Computed values

PET-OMat-S (machine-learned potential) run on tetragonal SmLaSb2Te2 [P4mm, no. 99] finished: formation energy = -1.22 eV/atom
BLYP run on cubic Lu4PdCd [F-43m, no. 216] finished: average DOS within approximately ±0.4 eV of the Fermi level = 0.864 states/eV per atom
DFT (PBE) run on Sc2O2S [P63/mmc], +0.5% uniaxial strain along [1-100] finished: calculated electronic band gap = 1.97 eV
DFT (PBEsol) run on SrMg3 [P63/mmc], +0.75% biaxial strain in the (0001) plane finished: average DOS within approximately ±0.2 eV of the Fermi level = 0.705 states/eV per atom, direction-averaged in-plane stress σ_ip (positive for tension) = 0.366 GPa
DFT (PBE) run on trigonal ScGaAl2N4 [P3m1, no. 156] (remark: without LO-TO splitting) finished: highest optical phonon frequency at Γ = 774 cm⁻¹
DFT (PBEsol) run on rhombohedral Zr5Al2C3 [R-3m, no. 166] finished: average volume per atom = 16.2 Å^3/atom
SCAN run on CrAs [Pnma], -2.4% biaxial strain in the (100) plane finished: average DOS within approximately ±0.2 eV of the Fermi level = 0.477 states/eV per atom, DOS spin polarization near E_F = 39.35 %, largest local magnetic moment (spin contribution) = 3.098 μ_B; vs lab value: unstrained CrAs (MnP type, Pnma): ordered moment 1.67 μB (for Cr, double-helix order)
DFT (PBEsol) run on trigonal Zr2N2S [P-3m1, no. 164], (11-20) biaxial strain, ε = -1.2% finished: minimum optical phonon frequency ω_min at the Γ point (imaginary modes negative) = 163.5 cm⁻¹
DFT (PBEsol) run on tetragonal LiAsCr4O8 [I-4m2, no. 119], +1% biaxial (001) strain at constant perpendicular cell length finished: calculated smallest direct gap = 0.789 eV
DFT-LDA run on tetragonal FeMnCdPb [P4mm, no. 99] finished: average DOS within approximately ±0.2 eV of the Fermi level = 0.958 states/eV per atom, mean magnitude of the group velocity on the Fermi surface = 2.560 10⁵ m/s, DOS spin polarization near E_F = -59.35 %, largest local magnetic moment (spin contribution) = 3.279 μ_B
GFN1-xTB (tight binding) run on tetragonal Ge3Si [P-4m2, no. 115], [100], [001] shear strain component = +1.5% finished: calculated electronic band gap = 0.16 eV
DFT (PBEsol) run on trigonal InAlSb2 [P3m1, no. 156] finished: average volume per atom = 31.9 Å^3/atom
MACE-MPA-0 (machine-learned potential) run on orthorhombic NbOsO4 [Cmmm, no. 65], under uniaxial strain of +2% in the [100] direction, other dimensions fixed finished: strain energy = 4.432 meV/atom, tension-positive uniaxial stress = 5.979 GPa
PET-OMat-S (machine-learned potential) run on rhombohedral In4PAs2Sb [R3m, no. 160] finished: average volume per atom = 30.5 Å^3/atom
RPBE run on tetragonal HfVO4 [P-4m2, no. 115] finished: formation energy = -2.63 eV/atom
DFT (PBEsol) run on hexagonal CoPdSi [P-62m, no. 189], NM calculation finished: cell length a = 5.933 Å, unit-cell edge length c = 3.605 Å, mass density = 8.768 g/cm^3, average nearest-neighbor distance = 2.324 Å
r2SCAN+rVV10 run on orthorhombic silicon(IV) sulfide finished: average electron effective mass = 0.86 mₑ
HSE06 hybrid DFT run on tetragonal CsRbPdHgI6 [P4_2/mmc, no. 131] (remark: doubtful: it includes the strain energy of another functional's geometry) finished: energy difference ΔE with respect to the I-4m2 ordered configuration = -0.192 meV/atom
DFT (PBE) run on SnO2 [P42/nmc] finished: minimum optical phonon frequency ω_min at the Γ point (imaginary modes negative) = 92.23 cm⁻¹
PET-OMat-S (machine-learned potential) run on cubic Pd2AgLi [Fm-3m, no. 225] finished: bulk modulus B = 96 GPa
GLLB-SC run on rhombohedral MgCdSSe [R3m, no. 160] finished: calculated smallest direct gap = 3.226 eV
revPBE run on AlB2-type TiB2 [P6/mmm], -2% biaxial strain in the (11-20) plane finished: average DOS within approximately ±0.2 eV of the Fermi level = 0.116 states/eV per atom
r2SCAN+D3(BJ) run on trigonal NbMo2S3Se3 [P3m1, no. 156], (0001) biaxial strain, ε = +0.75% finished: cell length a = 3.317 Å, unit-cell edge length c = 18.55 Å, mass density = 5.804 g/cm^3, average nearest-neighbor distance = 2.472 Å, minimum distance from Nb to its nearest neighbors = 2.451 Å, longest Nb–X distance (X = first-shell neighbor) = 2.579 Å
r2SCAN+rVV10 run on WMoTe4 [P-6m2] finished: Hill shear modulus = 31.08 GPa, modulus of elasticity (Hill average) = 74.03 GPa, elastic stiffness coefficient c11 = 134.1 GPa, elastic stiffness coefficient c12 = 29.71 GPa, elastic stiffness coefficient c13 = 11.26 GPa